Simulation summary

rock-salt SnAs (space group Fm-3m), r2SCAN structure | hybrid DFT (HSE06) | ballistic conductance per unit area across the (001) plane: 0.692 ×10¹⁵ S/m² | ballistic conductance per unit area across the (110) plane: 0.794 ×10¹⁵ S/m² | ballistic conductance per unit area across the (111) plane: 0.839 ×10¹⁵ S/m²
A15 Mo3Ge, after r2SCAN structural relaxation | r2SCAN + SOC | ballistic conductance per unit area across the (001) plane: 0.814 ×10¹⁵ S/m² | ballistic conductance per unit area across the (110) plane: 0.770 ×10¹⁵ S/m² | ballistic conductance per unit area across the (111) plane: 0.770 ×10¹⁵ S/m²
LaNiSn2 (space group Cmcm), r2SCAN structure, axes a < c < b | hybrid DFT (HSE06) | ballistic conductance per unit area across the (111) plane: 0.437 ×10¹⁵ S/m²
RhGa3 (space group Cmcm), r²SCAN geometry, a < c < b setting | hybrid DFT (HSE06) | ballistic conductance per unit area across the (001) plane: 0.504 ×10¹⁵ S/m² | ballistic conductance per unit area across the (100) plane: 0.380 ×10¹⁵ S/m² | ballistic conductance per unit area across the (010) plane: 0.494 ×10¹⁵ S/m² | ballistic conductance per unit area across the (110) plane: 0.415 ×10¹⁵ S/m² | ballistic conductance per unit area across the (101) plane: 0.410 ×10¹⁵ S/m² | ballistic conductance per unit area across the (011) plane: 0.483 ×10¹⁵ S/m²